[DFT-PBE] tetragonal AlRuBi2O6 [I4/m, no. 87]: crystallographic density Dx = 9.058 g/cm^3, mean nearest-neighbour distance = 2.039 angstrom, a = 5.452 angstrom, unit-cell parameter c = 7.918 angstrom, avg. NN distance at the Bi site (8 neighbors) = 2.593 angstrom
[DFT-PBE] Ca4PTaS8 [C2/m]: crystallographic density Dx = 3.255 g/cm^3, mean nearest-neighbour distance = 2.532 angstrom, a = 15.05 angstrom, unit-cell parameter b = 4.754 angstrom, unit-cell parameter c = 9.410 angstrom, interaxial angle β in the conventional cell = 107.7 degrees
[DFT-r2SCAN] ScAlTa2O8 [P2]: crystallographic density Dx = 7.141 g/cm^3, mean nearest-neighbour distance = 1.928 angstrom, a = 4.657 angstrom, unit-cell parameter b = 5.599 angstrom, unit-cell parameter c = 5.010 angstrom, interaxial angle β in the conventional cell = 90.09 degrees
[DFT-PBEsol] cubic SrHfO3 [Pm-3m]: crystallographic density Dx = 7.487 g/cm^3, mean nearest-neighbour distance = 2.228 angstrom, a = 4.115 angstrom, avg. NN distance at the Hf site (6 neighbors) = 2.057 angstrom; vs expt.: a = 4.08 Å (E2_1 (perovskite type)); SrHfO3 (orthorhombic perovskite, Pnma): density 7.6 g/cm³
[DFT-PBE] trigonal Ag3RbO2 [P-3m1, no. 164]: crystallographic density Dx = 4.751 g/cm^3, mean nearest-neighbour distance = 2.342 angstrom, a = 5.777 angstrom, unit-cell parameter c = 5.333 angstrom, avg. NN distance at the Rb site (18 neighbors) = 3.828 angstrom
[DFT-PBEsol] CdHgSe2 [R3m]: crystallographic density Dx = 6.840 g/cm^3, mean nearest-neighbour distance = 2.644 angstrom, a = 4.329 angstrom, unit-cell parameter c = 21.14 angstrom, min. NN distance for Hg = 2.654 angstrom
[DFT-PBE] monoclinic Na2H2SbI [Pm, no. 6]: crystallographic density Dx = 3.432 g/cm^3, mean nearest-neighbour distance = 2.294 angstrom, a = 5.074 angstrom, unit-cell parameter b = 4.167 angstrom, unit-cell parameter c = 6.854 angstrom, interaxial angle β in the conventional cell = 97.92 degrees
[DFT-PBEsol] rhombohedral Ga10MoNb [R-3, no. 148]: crystallographic density Dx = 7.715 g/cm^3, mean nearest-neighbour distance = 2.678 angstrom, a = 5.072 angstrom, unit-cell parameter c = 25.68 angstrom, avg. NN distance at the Ga site (12 neighbors) = 2.840 angstrom
[DFT-PBEsol] rhombohedral Zn4PbS4Se [R3m, no. 160]: crystallographic density Dx = 5.052 g/cm^3, mean nearest-neighbour distance = 2.387 angstrom, a = 3.880 angstrom, unit-cell parameter c = 51.13 angstrom, avg. NN distance at the Pb site (4 neighbors) = 2.801 angstrom
[DFT-PBE] rhombohedral Al4NiRu [R-3m, no. 166]: crystallographic density Dx = 4.582 g/cm^3, mean nearest-neighbour distance = 2.488 angstrom, a = 4.069 angstrom, unit-cell parameter c = 20.30 angstrom, avg. NN distance at the Al site (10 neighbors) = 2.740 angstrom
[DFT-PBEsol] B2 RuTi: crystallographic density Dx = 8.758 g/cm^3, mean nearest-neighbour distance = 2.637 angstrom, a = 3.045 angstrom, avg. NN distance at the Ti site (8 neighbors) = 2.637 angstrom; vs expt.: a = 3.067 Å (B2)
[DFT-PBEsol] orthorhombic NbZrSi2 [Pmmm, no. 47]: crystallographic density Dx = 6.064 g/cm^3, mean nearest-neighbour distance = 2.657 angstrom, a = 3.706 angstrom, unit-cell parameter b = 3.808 angstrom, unit-cell parameter c = 4.663 angstrom, avg. NN distance at the Nb site (12 neighbors) = 2.882 angstrom
[PBE+D3(BJ)] trigonal MoWS2Se2 [P3m1, no. 156]: crystallographic density Dx = 7.529 g/cm^3, mean nearest-neighbour distance = 2.447 angstrom, a = 3.212 angstrom, unit-cell parameter c = 12.39 angstrom, avg. NN distance at the Mo site (6 neighbors) = 2.463 angstrom
[DFT-PBE] Zr3SnO8 [I-42m]: crystallographic density Dx = 6.217 g/cm^3, mean nearest-neighbour distance = 2.045 angstrom, a = 5.114 angstrom, unit-cell parameter c = 10.63 angstrom
[DFT-PBE] orthorhombic FeCaO2 [Cmmm, no. 65] (remark: not the ground state): crystallographic density Dx = 4.418 g/cm^3, mean nearest-neighbour distance = 2.274 angstrom, a = 6.614 angstrom, unit-cell parameter b = 9.097 angstrom, unit-cell parameter c = 3.197 angstrom, avg. NN distance at the Ca site (6 neighbors) = 2.291 angstrom
[DFT-r2SCAN] hexagonal NbP [P-6m2, no. 187]: crystallographic density Dx = 6.437 g/cm^3, mean nearest-neighbour distance = 2.542 angstrom, a = 3.332 angstrom, unit-cell parameter c = 3.323 angstrom, avg. NN distance at the Nb site (6 neighbors) = 2.542 angstrom; vs expt.: NbP (tetragonal, I41md): density 6.5 g/cm³ (298 K)
[DFT-r2SCAN] C15 Bi2K, (001) biaxial strain, ε = +3.6% (remark: doubtful: the k-mesh, or the interpolation on it, may be too coarse): crystallographic density Dx = 6.845 g/cm^3, mean nearest-neighbour distance = 3.512 angstrom, shortest K–neighbor distance in the first coordination shell = 3.826 angstrom, maximum first-shell bond length around potassium = 4.167 angstrom, (001) out-of-plane strain = -4.853 %
[DFT-PBEsol] spinel Cr2CdS4 [Fd-3m, no. 227], ferromagnetic (001) planes stacked antiferromagnetically: crystallographic density Dx = 4.400 g/cm^3, mean nearest-neighbour distance = 2.398 angstrom; vs expt.: Cr2CdS4 (spinel, Fd-3m): density 4.259 g/cm³ (theoretical density of fully dense material)
[PBE+D3(BJ)] hexagonal AlBP2 [P-6m2, no. 187]: crystallographic density Dx = 2.853 g/cm^3, mean nearest-neighbour distance = 2.116 angstrom, a = 3.259 angstrom, unit-cell parameter c = 25.25 angstrom, avg. NN distance at the P site (3 neighbors) = 2.164 angstrom
[DFT-PBEsol] Fe7Co [Im-3m], +1.2% biaxial strain in the (001) plane: crystallographic density Dx = 8.437 g/cm^3, mean nearest-neighbour distance = 2.432 angstrom, shortest Co–neighbor distance in the first coordination shell = 2.432 angstrom, maximum first-shell bond length around cobalt = 2.432 angstrom, (001) out-of-plane strain = -1.121 %
[DFT-PBEsol] La2Sc3N5 [Immm]: crystallographic density Dx = 5.871 g/cm^3, mean nearest-neighbour distance = 2.282 angstrom, a = 3.324 angstrom, unit-cell parameter b = 4.694 angstrom, unit-cell parameter c = 17.50 angstrom, avg. NN distance at the La site (6 neighbors) = 2.562 angstrom
[DFT-PBEsol] orthorhombic Ag3Co [Cmmm, no. 65]: crystallographic density Dx = 10.36 g/cm^3, mean nearest-neighbour distance = 2.644 angstrom, a = 2.911 angstrom, unit-cell parameter b = 4.568 angstrom, unit-cell parameter c = 9.217 angstrom, avg. NN distance at the Ag site (14 neighbors) = 2.914 angstrom
[DFT-PBEsol] tetragonal Cr2Y2O3S3 [P-4m2, no. 115]: crystallographic density Dx = 4.492 g/cm^3, mean nearest-neighbour distance = 2.176 angstrom, a = 3.691 angstrom, unit-cell parameter c = 11.56 angstrom, avg. NN distance at the Cr site (5 neighbors) = 2.068 angstrom
[DFT-PBEsol] orthorhombic NiCo4Ru3 [Amm2, no. 38]: crystallographic density Dx = 10.76 g/cm^3, mean nearest-neighbour distance = 2.488 angstrom, a = 4.065 angstrom, unit-cell parameter b = 5.124 angstrom, unit-cell parameter c = 8.855 angstrom, avg. NN distance at the Ru site (12 neighbors) = 2.545 angstrom
[DFT-PBEsol] trigonal Zn3CdSe4 [P3m1, no. 156]: crystallographic density Dx = 5.463 g/cm^3, mean nearest-neighbour distance = 2.462 angstrom, a = 4.046 angstrom, unit-cell parameter c = 13.39 angstrom, avg. NN distance at the Se site (4 neighbors) = 2.491 angstrom
[DFT-PBEsol] hexagonal Hf2N2S [P63/mmc, no. 194]: crystallographic density Dx = 9.944 g/cm^3, mean nearest-neighbour distance = 2.238 angstrom, a = 3.564 angstrom, unit-cell parameter c = 12.66 angstrom, avg. NN distance at the Hf site (4 neighbors) = 2.119 angstrom
[PBE+D3(BJ)] TeSe5 [P1]: crystallographic density Dx = 5.672 g/cm^3, mean nearest-neighbour distance = 2.489 angstrom
[DFT-PBEsol] rock-salt AgBr: crystallographic density Dx = 6.830 g/cm^3, mean nearest-neighbour distance = 2.837 angstrom, a = 5.673 angstrom, avg. NN distance at the Ag site (6 neighbors) = 2.837 angstrom; vs expt.: density 6473 kg/m³ (cubic, 293 K), a = 5.774 Å (fcc)
[DFT-PBEsol] hexagonal NbTaP2 [P-6m2, no. 187]: crystallographic density Dx = 8.974 g/cm^3, mean nearest-neighbour distance = 2.521 angstrom, a = 3.287 angstrom, unit-cell parameter c = 6.639 angstrom, avg. NN distance at the P site (6 neighbors) = 2.521 angstrom
[DFT-PBEsol] gamma-MoC: crystallographic density Dx = 8.842 g/cm^3, mean nearest-neighbour distance = 2.179 angstrom, a = 2.889 angstrom, unit-cell parameter c = 2.804 angstrom, avg. NN distance at the C site (6 neighbors) = 2.179 angstrom; vs expt.: density 8.7 g/cm³ (γ, hexagonal), a = 2.904, c = 2.815 Å (simple hexagonal)
[DFT-PBEsol] hexagonal WP [P-6m2, no. 187]: crystallographic density Dx = 12.49 g/cm^3, mean nearest-neighbour distance = 2.448 angstrom, a = 3.212 angstrom, unit-cell parameter c = 3.195 angstrom, avg. NN distance at the W site (6 neighbors) = 2.448 angstrom; vs expt.: WP (MnP type, Pnma): density 12.06 g/cm³ (direct density measurement)
[DFT-PBE] orthorhombic ZnRh2Ge3 [Fmm2, no. 42]: crystallographic density Dx = 8.429 g/cm^3, mean nearest-neighbour distance = 2.602 angstrom, a = 5.509 angstrom, unit-cell parameter b = 8.582 angstrom, unit-cell parameter c = 8.152 angstrom, avg. NN distance at the Zn site (15 neighbors) = 3.025 angstrom